Simulation summary

| Formula | Case | Functional | Remark | E_B(Si 2p3/2) (adsorbate-free surface E_vac = 0, calibrated to one experimental line) [eV] | Si 2p3/2 core-level shift with respect to the substrate line [eV] |
|---|---|---|---|---|---|
| bare Si(100), with buckled dimers (p(2×2)) | Si atom (bonded to 3 C and N) of intact adsorbed SiMe3(NMe2), coverage 0.85 per nm² | PBEsol ΔSCF on r2SCAN+rVV10 geometries | its lab check passed, but had no case like this | 106.59 | 2.25 |